Simulation summary

HfAu₂Rb₂S₄ [C222]
functional: HISS+SOC
computed lowest direct band-gap energy E_dir: 2.567 eV
hole conductivity effective mass (directional harmonic mean): 0.667 m_0

Cs3GaF6 [P-1]
functional: DFT (r2SCAN)
electron effective mass m*: 0.44 m_0

Al₃TaTi₂ [Pmmm]
functional: DFT (r2SCAN)
V/N: 16.2 Å3/atom

Cu₄PtTi [F-43m]
functional: DFT-PBEsol
formation energy: -0.29 eV/atom

PdCoMn₄V₆ [I4/mmm]
functional: PET-OMat-S (machine-learned potential)
Hill shear modulus: 72.11 GPa
Hill Young's modulus EH: 193.5 GPa
max. Γ phonon freq. (computed cell): 316.5 cm⁻¹
mixing energy relative to V₃Mn₂Co and V₃Mn₂Pd in the P4/mmm structure: 37.46 meV per atom
Hill-averaged Poisson ratio: 0.342
longitudinal wave velocity of the polycrystalline aggregate: 6.235 km s⁻¹

VZrHfN₂ [R3m], on the lattice of HfZrNbN2
functional: MS0
N(E) within ~0.2 eV of EF: 0.500 states/eV per atom

TiRhIrIn [F-43m]
functional: hybrid DFT (HSE06)
computed energy band gap: 0.00 eV

VKOBr₃Cl [P1], +0.75% biaxial strain in the (001) plane
functional: DFT (r2SCAN)
remark: doubtful: two programs disagree under PBEsol
unit cell dimension a: 4.297 angstrom

ZnSnSeTe [P6₃mc]
functional: rVV10
electron effective mass m*: 0.10 m_0

V2Ru3Zn [P4/mmm], -2.4% uniaxial strain along [001], other dimensions held
functional: hybrid DFT (HSE06)
computed energy band gap: 0.00 eV

BiLuO₄ [P2/c]
functional: DFT-PBEsol
remark: without LO-TO splitting
highest Γ-point phonon frequency: 630 cm⁻¹

copper chromium diselenide (CuCrSe₂) [R3m], at 10 GPa
functional: HSE12
remark: doubtful
computed energy band gap: 0.87 eV

Ta3W2Ti [P3m1]
functional: PET-MAD-S 1.6 (machine-learned potential)
Hill shear modulus: 47.68 GPa
Hill Young's modulus EH: 130.4 GPa
C11: 236.9 GPa
C12: 134.7 GPa
C13: 123.7 GPa
C33: 242.8 GPa

Rb2LiTlI4 [P2/m]
functional: DFT (LDA)
bulk modulus B: 18 GPa

In₂YCsI₄Br₂ [P1], +2% uniaxial strain along [001], other dimensions held
functional: DFT (LDA)
computed lowest direct band-gap energy E_dir: 2.315 eV

rock-salt vanadium monocarbide [Fm-3m]
functional: DFT (LDA)
N(E) within ~0.4 eV of EF: 0.532 states/eV per atom
max. Γ phonon freq. (computed cell): 669.2 cm⁻¹